Calculated properties

Task: estimate the r²SCAN+rVV10 result for AuBaP (Cmcm).
Answer: bandgap calculated with spin–orbit coupling (SOC) 0.00 eV

Task: estimate the r²SCAN+rVV10 result for C<sub>12</sub>H<sub>13</sub>NO<sub>3</sub>RuSi (P-1).
Answer: n(N 2p) per atom summed over filled states 3.6, centre of gravity of the occupied N 2p states with respect to the top of the valence band -5.53 eV, n(H 1s) per atom summed over filled states 0.6, centre of gravity of the occupied H 1s states with respect to the top of the valence band -5.56 eV, n(Ru 4d) per atom summed over filled states 6.9 and centre of gravity of the occupied Ru 4d states with respect to the top of the valence band -2.65 eV

Task: estimate the r²SCAN+U result for FeCs<sub>2</sub>O<sub>4</sub> (Pnma).
Answer: band-gap shift per unit pressure -0.6 meV/GPa, theoretical hydrostatic deformation potential of the gap (dE_g/dlnV) 0.01 eV, theoretical a<sub>V</sub> (lowest direct gap) -0.01 eV, volume dependence of the magnetic moment, ∂ln m/∂ln V 0.06 and inverse volume compressibility 26.0 GPa

Task: estimate the r²SCAN shifted to the HSE06 gap with spin–orbit coupling result for Ca(OH)At (C2/m).
Answer: optical absorption edge at 1 μm⁻¹ (direct transitions only) 3.12 eV, theoretical absorption threshold measured from the band-gap energy 0.19 eV, optical absorption edge at 10 μm⁻¹ (direct transitions only) 4.11 eV, coefficient of direct absorption for 589 nm light 0.00 per μm and ideal PCE at 0.5 μm absorber thickness (direct transitions only) 3.1 %

Task: estimate the DFT-r2SCAN result for CuAg<sub>5</sub>F<sub>8</sub> (I-4).
Answer: elastic constant C<sub>16</sub> -4.6 GPa

Task: estimate the DFT-r2SCAN result for PdGd<sub>2</sub>RaO<sub>5</sub> (P4/mbm).
Answer: electron effective mass m* 3.20 m₀

Q: What does DFT-r2SCAN give for Mn2Te3 (P63/mcm)?
A: The interband ε<sub>2</sub> at 3 eV is 6.7 and the interband ε<sub>2</sub> at 5 eV is 5.9.

Q: What does DFT-r2SCAN give for InIrNiZr (F-43m)?
A: The theoretical band gap is 0.00 eV.

Task: estimate the r²SCAN+rVV10 result for C<sub>20</sub>H<sub>14</sub>F<sub>4</sub>O<sub>4</sub> (P-1).
Answer: average QTAIM atomic volume of C 9.6 Å^3, average QTAIM atomic volume of H 5.8 Å^3, average QTAIM atomic volume of O 14.9 Å^3 and average QTAIM atomic volume of F 16.1 Å^3

Task: estimate the DFT-r2SCAN result for WCu<sub>2</sub>O<sub>4</sub> (P-1).
Answer: electron effective mass m* 4.40 m₀

Q: What does DFT-r2SCAN give for FeCo7 (Immm)?
A: The mean net atomic charge of Fe from Bader analysis is 0.27 e and the mean net atomic charge of Co from Bader analysis is -0.04 e.

Task: estimate the r²SCAN+U result for Cs2KPuO5 (Immm).
Answer: unsigned on-site spin magnetic moment (Pu, w/ SOC) 1.08 μB

Task: estimate the r²SCAN+U+rVV10 shifted to the HSE06 gap result for FeCs<sub>2</sub>Br<sub>4</sub> (P-1).
Answer: optical absorption edge at 1 μm⁻¹ (direct transitions only) 3.81 eV, theoretical absorption threshold measured from the band-gap energy 0.23 eV, optical absorption edge at 10 μm⁻¹ (direct transitions only) 4.88 eV, coefficient of direct absorption for 589 nm light 0.00 per μm and ideal PCE at 0.5 μm absorber thickness (direct transitions only) 0.3 %

Q: What does DFT-r2SCAN give for Pt<sub>3</sub>Y<sub>2</sub>Ge (R-3m)?
A: The N(E<sub>F</sub>) is 0.33 per eV per atom.

Task: estimate the DFT-r2SCAN result for SnAlFe<sub>6</sub> (P4/mmm).
Answer: n(Fe 3d) per atom summed over filled states 6.8, barycentre of the filled part of the Fe 3d band referenced to the Fermi energy -2.68 eV, n(Al 3p) per atom summed over filled states 2.8, barycentre of the filled part of the Al 3p band referenced to the Fermi energy -3.73 eV, n(Sn 5s) per atom summed over filled states 1.4 and barycentre of the filled part of the Sn 5s band referenced to the Fermi energy -8.91 eV

Task: estimate the DFT-r2SCAN result for Zn<sub>2</sub>Yb (Imma).
Answer: ρλ figure of merit along the worst transport axis 16.3 ×10⁻¹⁶ Ω m²

Task: estimate the DFT-r2SCAN result for SrAgZn2 (R3m).
Answer: CIELAB lightness L* 84, color coordinate a* -4, color parameter b* 6 and colour coordinate C* (CIELAB) 7

Q: What does DFT-r2SCAN give for ZrGaAl (Pnma)?
A: The mean net atomic charge of Zr from Bader analysis is 1.24 e, the mean net atomic charge of Ga from Bader analysis is -2.08 e and the mean net atomic charge of Al from Bader analysis is 0.83 e.

Task: estimate the DFT-r2SCAN result for Pd<sub>12</sub>La<sub>3</sub>Ca (P4/mmm).
Answer: N(E<sub>F</sub>) 0.27 per eV per atom

Task: estimate the r²SCAN+rVV10 result for Ba2CeInSe5 (Cmc21).
Answer: n(Ba 5p) per atom summed over filled states 6.0, centre of gravity of the occupied Ba 5p states with respect to the top of the valence band -13.47 eV, n(Ce 5d) per atom summed over filled states 1.8, n(Ce 4f) per atom summed over filled states 1.2, centre of gravity of the occupied Ce 4f states with respect to the top of the valence band -0.26 eV and n(In 5s) per atom summed over filled states 1.0

Q: What does r²SCAN+rVV10 give for C<sub>16</sub>H<sub>16</sub>N<sub>4</sub> (P-1)?
A: The distance to the convex hull is 236 meV per atom, the energy of cohesion is 4.96 eV per atom and the crystallographic density D<sub>x</sub> is 1.35 g/cm^3.

Task: estimate the DFT-r2SCAN result for ZrNp<sub>3</sub>P<sub>4</sub> (Cmmm).
Answer: ω<sub>p</sub> 3.26 eV, root-mean-square Fermi velocity 4.18 ×10⁵ m/s, bulk resistivity × electron mean free path 22.3 ×10⁻¹⁶ Ω m², minimum unscreened plasma frequency 2.92 eV, ω<sub>p</sub>,max 3.63 eV and ρλ along the most favorable axis 18.7 ×10⁻¹⁶ Ω m²

Task: estimate the DFT-r2SCAN result for AlKO<sub>2</sub> (Pbca).
Answer: electron density-of-states effective mass 0.44 m₀, effective density of states in the conduction band at 300 K 7.3e+18 per cm³, energy separation to the next conduction band 0.62 eV, effective mass of holes 6.5 m₀, hole density-of-states effective mass 11 m₀ and effective valence band density of states (300 K) 9.2e+20 per cm³

Task: estimate the DFT-r2SCAN result for Ga<sub>2</sub>CuRh (Cmme).
Answer: B<sub>0</sub> 168 GPa